First-principles data

| compound | space group | case | measured | theory | remark | result |
|---|---|---|---|---|---|---|
| ZnY₃Mg₂ | P-3m1 | - | - | PET-OMAD-S (machine-learned potential) | - | formation energy -0.2 eV per atom |
| ZrO2 | P42/nmc | +1.5% shear strain between [100] and [001] | ZrO2 (tetragonal, P42/nmc): smallest direct gap = 5.87 eV (film, nanostructure, 5 nm layers in Al2O3 nanolaminate, Al2O3 absorption subtracted, optical transmission and reflection) | PBEsol | - | calculated smallest direct gap 4.118 eV |
| Zn₃BeSeTe₃ | Amm2 | - | - | DD-RSH-CAM | - | calculated band gap 2.4 eV |
| rhombohedral Al4C3 | R-3m | +3% uniaxial strain along [11-20], other dimensions held | - | GW (G0W0 from HSE06) | - | calculated smallest direct gap 2.960 eV |
| Ag₃LiNa₂C₆ | R32 | +2.25% uniaxial strain along [11-20], other dimensions held | - | PBEsol | - | calculated smallest direct gap 2.319 eV |
| B₅PAsSb₃ | R3m | - | - | SevenNet-0 (machine-learned potential) | - | lowest optical phonon at the zone centre (negative if imaginary) 51.82 cm⁻¹ |
| Ca₃BPO₃ | P6₃/mmc | - | - | r2SCAN | - | volume 16 Å³ per atom |
| CuGa3As2Se2 | P-4m2 | at 4.5 GPa | - | PBEsol | - | calculated smallest direct gap 0.181 eV |
| ReHf | Pm-3m | - | - | AM05 | - | density of states within about 0.2 eV of the Fermi level 0.710 states/eV per atom; mean Fermi velocity 6.926 10⁵ m/s; shear modulus (Hill average) 86.95 GPa; Young's modulus (Hill average) 230.9 GPa; elastic constant C11 347.9 GPa; elastic constant C12 161.4 GPa |
| Mg₂CdS₂Se | Imm2 | - | - | PBEsol | - | electron effective mass 0.20 electron masses |
| AgFeSr₂O₆ | R-3 | - | - | PBEsol | without LO-TO splitting | highest zone-center phonon 602 cm⁻¹ |
| TaRu3 | I4/mmm | - | - | optB86b-vdW | - | volume 15 Å³ per atom |
| Cu₄TiMg | Cmmm | - | - | PBEsol | - | elastic Debye temperature 358.3 K |
| In₂AgPSe₂ | I-4m2 | +1% biaxial strain in the (001) plane, other dimensions held | - | PBEsol | without LO-TO splitting | highest zone-center phonon 299 cm⁻¹ |
| SnGe₄Si | Imm2 | at 1.5 GPa | - | PBEsol | - | volume 24 Å³ per atom |
| SrB₂C₂ | I4/mcm | - | - | LDA | without LO-TO splitting | highest zone-center phonon 1284 cm⁻¹ |